Relaxed structures from a DFT study of Be on Ga's site at the As core of the Frank partial of vacancy type in GaAs (F-43m)

They can include metastable forms and reference structures, such as a clean host or a free molecule. Learned potentials proposed many of the starting structures, and made any amorphous part.

The defect in the dipole's cell (As308BeGa307, charge -1), relaxed in r2SCAN:
616
Lattice="21.3215 -21.2769 -1.8854 20.0624 21.2769 1.9412 0 0 16.0337" pbc="T T T"
Ga 26.32 -11.051 0.048
As 26.308 -8.587 0.043
Ga 28.554 -7.611 0.021
As 33.076 -7.441 0.039
Ga 7.867 -6.634 0.045
As 28.518 -5.199 0.029
Ga 24.013 -4.539 0.044
As 7.916 -4.166 0.034
Ga 30.557 -3.867 0.039
Ga 10.277 -3.605 -0.035
Ga 3.355 -2.95 0.033
As 24.096 -2.103 0.04
Ga 29.539 -1.687 0.034
Ga 26.359 -1.216 0.025
As 3.5 -0.467 0.046
As 19.118 -18.33 0.095
Ga 21.511 -17.571 0.101
As 21.606 -15.109 0.081
Ga 23.974 -14.339 0.077
Ga 16.957 -14.092 0.08
As 23.992 -11.874 0.06
As 17.011 -11.626 0.072
Ga 19.36 -10.94 0.068
Ga 12.435 -10.396 0.079
As 19.386 -8.488 0.064
As 12.45 -7.941 0.09
Ga 21.711 -7.748 0.056
Ga 14.815 -7.37 0.06
Ga 35.276 -6.249 0.056
As 21.71 -5.301 0.054
As 14.842 -4.935 0.062
Ga 17.188 -4.307 0.066
As 35.283 -3.72 0.054
Ga 37.64 -2.839 0.058
As 17.232 -1.886 0.088
Ga 19.548 -1.156 0.067
Ga 12.693 -0.569 0.103
As 37.713 -0.341 0.052
Ga 14.917 2.137 0.219
As 12.579 1.737 0.934
Ga 9.519 7.546 1.817
As 14.084 7.656 1.932
As 9.555 10.018 1.895
Ga 11.694 11.341 1.924
As 29.78 -8.158 2.039
Ga 25.166 -7.767 2.047
Ga 31.898 -6.764 2.044
As 25.157 -5.312 2.045
Ga 27.414 -4.377 2.03
As 31.892 -4.251 2.042
As 4.508 -3.831 2.034
Ga 6.896 -3.157 2.036
Ga 34.058 -2.917 2.05
As 27.725 -1.944 2.031
Ga 22.988 -1.241 2.049
As 7.179 -0.65 2.029
As 34.069 -0.289 2.042
Ga 4.822 0.323 2.024
Ga 31.875 1.005 2.031
As 22.979 1.187 2.043
Ga 25.288 1.961 2.033
As 4.998 2.819 2.017
As 32.16 3.487 2.023
Ga 34.546 4.042 2.025
As 25.294 4.368 2.023
As 18.514 4.54 2.048
Ga 27.642 4.933 2.021
Ga 20.806 5.312 2.028
As 7.397 6.162 1.952
As 34.66 6.528 2.015
As 27.726 7.366 2.007
As 20.845 7.751 1.992
Ga 30.106 7.869 2.01
Ga 23.158 8.486 1.997
Ga 16.324 8.587 1.966
As 30.129 10.325 2.001
As 23.189 10.929 1.984
As 16.306 11.033 1.954
Ga 25.529 11.609 1.99
Ga 18.609 11.872 1.967
As 25.565 14.056 1.98
As 18.638 14.33 1.958
Ga 20.977 15.111 1.969
As 21.046 17.571 1.961
As 22.703 -18.399 2.108
Ga 17.947 -17.479 2.097
As 25.165 -15.149 2.083
As 18.075 -15 2.084
Ga 20.441 -14.27 2.083
Ga 27.532 -14.314 2.071
As 20.494 -11.805 2.072
As 27.512 -11.802 2.057
As 13.554 -11.329 2.071
Ga 22.835 -11.042 2.064
Ga 15.906 -10.706 2.075
Ga 29.73 -10.633 2.051
As 22.853 -8.582 2.058
As 15.927 -8.254 2.073
As 8.962 -7.566 2.054
Ga 18.275 -7.61 2.069
Ga 11.31 -6.956 2.063
As 18.293 -5.171 2.07
As 11.324 -4.474 2.066
Ga 20.609 -4.443 2.061
Ga 13.728 -4.087 2.072
As 20.68 -2.006 2.061
As 13.693 -1.692 2.087
Ga 16.067 -1.047 2.083
Ga 38.956 0.467 2.053
As 16.229 1.344 2.096
Ga 18.498 2.111 2.062
Ga 7.43 3.573 2.064
Ga 13.934 5.257 2.127
As 11.556 4.65 2.607
As 12.656 1.598 3.467
As 10.868 6.848 3.702
Ga 12.9 8.277 3.926
As 12.895 10.721 3.934
As 15.151 14.264 3.947
As 12.452 -7.935 4.042
Ga 28.53 -7.574 4.032
As 33.081 -7.438 4.044
As 28.503 -5.174 4.04
Ga 30.557 -3.865 4.045
Ga 3.354 -2.953 4.029
Ga 29.54 -1.686 4.017
Ga 26.366 -1.222 4.047
As 3.501 -0.472 3.999
Ga 1.169 0.407 3.997
As 30.535 0.511 4.04
Ga 35.363 0.531 4.039
As 26.393 1.159 4.047
Ga 21.851 2.027 4.049
Ga 14.98 2.15 4.013
As 8.713 2.621 4.029
As 35.624 3.061 4.034
Ga 3.787 3.648 4.009
As 28.735 4.125 4.044
As 21.903 4.461 4.037
Ga 31.124 4.487 4.039
Ga 24.212 5.199 4.043
Ga 17.391 5.364 4.048
As 31.215 6.944 4.019
Ga 33.581 7.489 4.021
As 24.27 7.628 4.003
As 17.44 7.798 3.988
Ga 26.61 8.28 3.989
Ga 19.733 8.595 3.996
As 26.644 10.713 3.988
As 19.752 11.045 3.977
Ga 29.019 11.253 4.001
Ga 15.128 11.782 3.957
Ga 22.076 11.804 3.984
As 22.123 14.261 3.975
Ga 24.475 14.974 3.985
Ga 17.467 15.14 3.959
As 17.505 17.611 3.951
Ga 19.873 18.41 3.96
As 19.972 20.887 3.951
As 19.118 -18.331 4.105
Ga 21.511 -17.576 4.109
As 21.601 -15.112 4.089
Ga 23.967 -14.343 4.079
Ga 16.954 -14.096 4.085
As 23.984 -11.875 4.069
As 17.01 -11.63 4.077
Ga 26.307 -11.049 4.055
Ga 19.359 -10.942 4.075
Ga 12.441 -10.388 4.06
As 26.3 -8.583 4.052
As 19.388 -8.49 4.071
Ga 21.714 -7.75 4.063
Ga 14.816 -7.363 4.084
Ga 7.859 -6.641 4.058
Ga 35.279 -6.243 4.06
As 21.715 -5.303 4.062
As 14.839 -4.926 4.09
Ga 24.018 -4.541 4.052
Ga 17.187 -4.31 4.076
As 7.901 -4.175 4.057
As 35.284 -3.715 4.052
Ga 37.641 -2.834 4.065
As 24.101 -2.105 4.053
As 17.234 -1.89 4.066
Ga 19.55 -1.155 4.057
Ga 12.684 -0.717 4.129
As 37.713 -0.338 4.056
Ga 8.258 0.163 4.144
As 19.55 1.276 4.086
As 15.123 4.542 4.103
Ga 10.266 -3.639 4.171
Be 11.053 3.08 4.163
As 10.34 -1.228 4.809
Ga 28.61 1.835 4.8
As 7.437 6.115 5.936
Ga 9.703 7.258 5.893
As 9.642 9.866 5.864
Ga 11.683 11.339 5.931
Ga 27.54 -14.336 6.05
As 27.524 -11.815 6.043
Ga 29.749 -10.651 5.959
As 29.784 -8.168 6.013
Ga 31.897 -6.763 6.044
As 4.462 -3.858 6.041
Ga 6.827 -3.185 6.05
As 27.745 -1.941 6.048
As 6.906 -0.672 6.044
Ga 4.667 0.34 6.029
Ga 31.935 0.884 6.041
As 22.937 1.175 6.05
Ga 25.217 1.92 6.041
As 5.012 2.813 6.002
As 32.156 3.424 6.032
Ga 7.484 3.562 5.971
Ga 34.531 4.033 6.037
As 11.589 4.154 6.041
As 25.336 4.349 6.029
Ga 27.667 5.067 6.026
Ga 20.792 5.302 6.042
As 34.657 6.521 6.028
As 27.711 7.464 6.013
As 14.016 7.586 5.966
As 20.853 7.743 6
Ga 30.108 7.889 6.017
Ga 16.255 8.549 5.979
Ga 23.164 8.486 6.005
As 30.136 10.34 6.009
As 23.188 10.927 5.991
As 16.293 11.011 5.966
Ga 25.531 11.586 5.998
Ga 18.597 11.86 5.976
As 25.562 14.038 5.991
As 18.633 14.323 5.967
Ga 20.972 15.106 5.974
As 21.045 17.568 5.964
As 22.714 -18.399 6.114
Ga 17.945 -17.478 6.104
As 25.167 -15.15 6.079
As 18.072 -14.998 6.092
Ga 20.437 -14.269 6.089
As 20.491 -11.804 6.08
As 13.543 -11.308 6.079
Ga 22.831 -11.041 6.071
Ga 15.905 -10.721 6.081
As 22.853 -8.58 6.068
As 15.929 -8.275 6.077
Ga 25.166 -7.762 6.056
As 8.973 -7.576 6.062
Ga 18.274 -7.619 6.076
Ga 11.359 -7.097 6.074
As 25.158 -5.309 6.057
As 18.292 -5.183 6.076
As 11.409 -4.673 6.075
Ga 20.607 -4.452 6.067
Ga 27.416 -4.371 6.051
As 31.891 -4.246 6.051
Ga 13.74 -4.007 6.092
Ga 34.073 -2.933 6.058
As 20.657 -2.017 6.066
As 13.842 -1.561 6.117
Ga 22.97 -1.253 6.056
Ga 16.191 -1.021 6.091
As 34.129 -0.319 6.051
Ga 38.965 0.465 6.062
As 16.04 1.382 6.102
Ga 18.376 2.126 6.072
As 18.488 4.551 6.064
Ga 13.804 5.133 6.071
As 10.33 -1.226 7.333
Ga 28.61 1.837 7.274
As 10.909 6.841 7.925
Ga 12.812 8.334 7.931
As 12.907 10.768 7.942
Ga 26.319 -11.049 8.047
Ga 28.553 -7.606 8.035
As 28.516 -5.196 8.047
As 7.901 -4.181 8.049
Ga 10.267 -3.647 7.977
Ga 3.354 -2.955 8.048
Ga 26.365 -1.218 8.042
Ga 8.241 0.118 7.968
Ga 1.167 0.407 8.037
As 30.533 0.512 8.04
As 26.395 1.163 8.036
As 19.555 1.27 8.047
As 35.624 3.059 8.041
Ga 3.805 3.649 7.995
As 28.734 4.131 8.014
As 21.911 4.458 8.039
Ga 31.124 4.489 8.02
Ga 24.217 5.197 8.016
As 31.214 6.946 8.02
Ga 33.576 7.503 8.026
As 24.268 7.626 8.014
As 17.44 7.798 7.985
Ga 26.608 8.275 8.035
Ga 19.734 8.588 7.995
As 26.639 10.707 8.014
As 19.747 11.038 7.983
Ga 29.011 11.248 8.012
Ga 15.134 11.811 7.961
Ga 22.069 11.794 7.993
As 22.108 14.248 7.982
As 15.157 14.288 7.956
Ga 24.455 14.954 7.989
Ga 17.474 15.154 7.967
As 17.512 17.622 7.959
Ga 19.884 18.417 7.967
As 19.999 20.893 7.958
As 19.118 -18.33 8.109
Ga 21.511 -17.572 8.11
As 21.602 -15.109 8.092
Ga 23.967 -14.339 8.078
Ga 16.956 -14.092 8.097
As 23.991 -11.873 8.07
As 17.011 -11.626 8.09
Ga 19.359 -10.941 8.085
Ga 12.434 -10.4 8.096
As 26.308 -8.585 8.055
As 19.387 -8.49 8.081
As 12.449 -7.946 8.107
Ga 21.713 -7.75 8.073
Ga 14.816 -7.382 8.077
As 33.074 -7.419 8.061
Ga 7.86 -6.646 8.061
Ga 35.279 -6.238 8.075
As 21.713 -5.302 8.072
As 14.845 -4.948 8.074
Ga 24.016 -4.54 8.061
Ga 17.192 -4.321 8.082
Ga 30.558 -3.868 8.058
As 35.283 -3.712 8.072
Ga 37.642 -2.835 8.076
As 24.101 -2.104 8.057
As 17.243 -1.9 8.101
Ga 29.542 -1.687 8.054
Ga 19.558 -1.161 8.083
Ga 12.639 -0.702 8.09
As 3.498 -0.472 8.059
As 37.714 -0.339 8.069
Ga 35.364 0.529 8.064
Ga 21.855 2.024 8.054
As 8.56 2.623 8.051
As 15.047 4.56 8.088
Ga 17.345 5.367 8.06
Ga 14.997 2.172 8.196
Ga 10.97 3.392 8.212
As 12.662 1.631 8.9
Ga 9.549 7.607 9.746
As 7.424 6.173 9.945
As 14.086 7.699 9.924
As 9.549 10.067 9.907
Ga 11.693 11.37 9.938
Ga 27.508 -14.31 10.042
Ga 29.707 -10.613 10.047
Ga 4.808 0.315 10.041
Ga 31.875 1.005 10.049
As 4.995 2.815 10.023
As 32.159 3.487 10.04
Ga 7.417 3.591 10.031
Ga 34.546 4.042 10.043
As 25.294 4.367 10.04
As 18.506 4.54 10.045
Ga 27.642 4.932 10.038
Ga 20.802 5.311 10.037
As 34.659 6.529 10.032
As 27.725 7.365 10.023
As 20.842 7.749 10.011
Ga 30.105 7.868 10.027
Ga 23.155 8.483 10.015
Ga 16.328 8.597 9.988
As 30.127 10.324 10.018
As 23.185 10.925 10.001
As 16.313 11.044 9.97
Ga 25.524 11.603 10.007
Ga 18.613 11.876 9.985
As 25.558 14.048 9.996
As 18.64 14.334 9.975
Ga 20.977 15.111 9.985
As 21.046 17.571 9.978
As 22.696 -18.4 10.12
Ga 17.949 -17.479 10.113
As 25.149 -15.146 10.085
As 18.075 -15 10.101
Ga 20.441 -14.271 10.098
As 20.494 -11.806 10.088
As 27.501 -11.798 10.061
As 13.554 -11.329 10.09
Ga 22.835 -11.044 10.077
Ga 15.907 -10.707 10.093
As 22.853 -8.583 10.074
As 15.928 -8.256 10.093
As 29.773 -8.144 10.062
Ga 25.167 -7.768 10.062
As 8.959 -7.568 10.073
Ga 18.277 -7.614 10.086
Ga 11.309 -6.965 10.082
Ga 31.898 -6.759 10.069
As 25.158 -5.314 10.063
As 18.296 -5.176 10.088
As 11.32 -4.483 10.085
Ga 20.612 -4.446 10.078
Ga 27.415 -4.378 10.051
As 31.891 -4.247 10.066
Ga 13.727 -4.115 10.083
As 4.494 -3.845 10.053
Ga 6.88 -3.193 10.065
Ga 34.058 -2.916 10.07
As 20.685 -2.008 10.078
As 27.726 -1.945 10.053
As 13.699 -1.715 10.092
Ga 22.993 -1.242 10.066
Ga 16.079 -1.064 10.085
As 7.145 -0.697 10.065
As 34.069 -0.288 10.061
Ga 38.956 0.467 10.071
As 22.98 1.186 10.061
As 16.237 1.331 10.094
Ga 25.289 1.96 10.051
Ga 18.51 2.112 10.07
Ga 13.931 5.3 10.115
As 11.514 4.738 10.396
As 12.704 1.551 11.405
As 10.832 6.908 11.674
Ga 12.89 8.287 11.916
As 12.896 10.729 11.945
Ga 3.352 -2.956 12.049
Ga 29.538 -1.685 12.039
As 3.498 -0.473 12.021
Ga 1.164 0.405 12.016
Ga 15.029 2.154 12.024
Ga 3.773 3.654 12.01
As 21.897 4.461 12.049
As 31.215 6.944 12.036
Ga 33.581 7.488 12.039
As 24.269 7.627 12.02
As 17.44 7.796 12.006
Ga 26.61 8.278 12.007
Ga 19.733 8.594 12.018
As 26.642 10.711 12.006
As 19.749 11.042 11.996
Ga 29.017 11.251 12.019
Ga 15.131 11.786 11.971
Ga 22.073 11.799 12.003
As 15.152 14.266 11.965
As 22.117 14.255 11.993
Ga 24.468 14.963 12.003
Ga 17.468 15.141 11.976
As 17.505 17.611 11.969
Ga 19.873 18.409 11.977
As 19.972 20.886 11.967
As 19.119 -18.332 12.121
Ga 21.511 -17.576 12.127
As 21.601 -15.112 12.105
Ga 23.965 -14.343 12.096
Ga 16.956 -14.097 12.103
As 23.981 -11.876 12.085
As 17.012 -11.63 12.095
Ga 26.303 -11.05 12.068
Ga 19.361 -10.943 12.094
Ga 12.441 -10.386 12.079
As 26.298 -8.584 12.069
As 19.388 -8.491 12.09
As 12.452 -7.932 12.063
Ga 21.715 -7.751 12.081
Ga 28.526 -7.575 12.058
Ga 14.816 -7.36 12.102
As 33.081 -7.45 12.067
Ga 7.86 -6.641 12.082
Ga 35.279 -6.249 12.079
As 21.715 -5.304 12.081
As 28.503 -5.174 12.064
As 14.837 -4.921 12.112
Ga 24.018 -4.543 12.07
Ga 17.187 -4.311 12.091
As 7.901 -4.173 12.088
Ga 30.555 -3.863 12.068
As 35.283 -3.72 12.071
Ga 37.64 -2.837 12.083
As 24.1 -2.107 12.073
As 17.235 -1.889 12.079
Ga 19.551 -1.153 12.07
Ga 26.364 -1.222 12.065
Ga 12.69 -0.763 12.136
As 37.713 -0.34 12.073
As 30.534 0.512 12.058
Ga 35.363 0.53 12.057
As 26.392 1.159 12.065
As 19.543 1.277 12.103
Ga 21.846 2.027 12.064
As 8.555 2.618 12.069
As 35.625 3.061 12.051
As 28.734 4.125 12.061
As 15.134 4.545 12.073
Ga 31.124 4.487 12.057
Ga 24.207 5.198 12.058
Ga 17.405 5.364 12.053
Ga 10.266 -3.639 12.192
Ga 8.243 0.116 12.164
Ga 11.002 3.232 12.233
As 10.345 -1.219 12.829
Ga 28.609 1.835 12.818
Ga 9.592 7.322 13.817
As 7.372 6.144 13.932
As 9.614 9.885 13.868
Ga 11.693 11.325 13.949
Ga 29.738 -10.669 13.997
As 29.786 -8.184 14.034
Ga 4.667 0.342 14.049
As 4.96 2.822 14.022
As 32.157 3.424 14.049
As 25.332 4.35 14.045
Ga 27.665 5.067 14.043
As 34.658 6.521 14.046
As 13.99 7.549 13.956
As 27.712 7.463 14.031
As 20.855 7.742 14.019
Ga 30.108 7.889 14.034
Ga 16.245 8.528 13.999
Ga 23.166 8.485 14.023
As 30.136 10.341 14.026
As 23.189 10.926 14.01
As 16.284 10.993 13.982
Ga 25.532 11.587 14.017
Ga 18.59 11.852 13.995
As 25.563 14.039 14.01
As 18.628 14.316 13.984
Ga 20.969 15.102 13.993
As 21.042 17.565 13.983
As 22.705 -18.399 14.137
Ga 17.947 -17.478 14.122
As 25.159 -15.148 14.102
As 18.075 -14.998 14.111
Ga 20.441 -14.27 14.11
Ga 27.525 -14.323 14.086
As 20.493 -11.805 14.099
As 27.51 -11.811 14.066
As 13.544 -11.307 14.096
Ga 22.833 -11.042 14.092
Ga 15.905 -10.718 14.099
As 22.852 -8.581 14.087
As 15.928 -8.271 14.096
Ga 25.165 -7.766 14.077
As 8.977 -7.573 14.082
Ga 18.273 -7.615 14.094
Ga 11.361 -7.085 14.094
Ga 31.898 -6.77 14.064
As 25.157 -5.311 14.076
As 18.289 -5.178 14.094
As 11.409 -4.658 14.1
Ga 20.604 -4.449 14.084
Ga 27.412 -4.37 14.071
As 31.893 -4.252 14.069
Ga 13.739 -3.987 14.115
As 4.469 -3.847 14.061
Ga 6.835 -3.162 14.084
Ga 34.073 -2.936 14.076
As 20.652 -2.014 14.084
As 27.74 -1.94 14.068
Ga 22.965 -1.251 14.072
Ga 16.192 -1.009 14.098
As 6.924 -0.635 14.102
As 34.129 -0.32 14.069
Ga 38.964 0.464 14.08
Ga 31.935 0.884 14.059
As 22.932 1.176 14.067
As 16.026 1.393 14.14
Ga 25.212 1.921 14.057
Ga 18.365 2.126 14.092
Ga 7.387 3.6 14.051
Ga 34.532 4.033 14.054
As 18.485 4.551 14.08
Ga 13.884 5.101 14.082
Ga 20.79 5.3 14.057
As 13.842 -1.538 14.152
As 12.106 3.447 14.364
Ga 28.608 1.836 15.291
As 10.378 -1.177 15.357
As 10.735 6.841 15.876
Ga 8.327 0.222 15.984
Ga 3.79 3.653 16.035
As 28.733 4.131 16.03
Ga 31.124 4.489 16.037
Ga 24.214 5.197 16.033
As 31.215 6.946 16.037
Ga 33.577 7.503 16.043
As 24.27 7.627 16.032
As 17.44 7.79 16.001
Ga 12.831 8.211 15.962
Ga 19.734 8.59 16.011
As 12.88 10.678 15.959
As 26.642 10.709 16.032
As 19.748 11.038 16.001
Ga 29.014 11.25 16.03
Ga 15.111 11.767 15.979
Ga 22.072 11.797 16.01
As 15.145 14.257 15.973
As 22.111 14.252 16
Ga 24.46 14.962 16.007
Ga 17.464 15.137 15.985
As 17.506 17.611 15.976
Ga 19.879 18.411 15.985
As 19.996 20.889 15.977
Ga 1.167 0.406 16.055
As 30.532 0.512 16.056
Ga 35.364 0.528 16.08
As 26.392 1.164 16.052
As 19.547 1.274 16.068
Ga 21.848 2.026 16.072
As 8.6 2.809 16.067
As 35.625 3.058 16.058
As 15.086 4.538 16.135
As 21.907 4.459 16.057
Ga 17.363 5.359 16.096
Ga 26.61 8.277 16.052
Ga 10.789 4.314 16.236
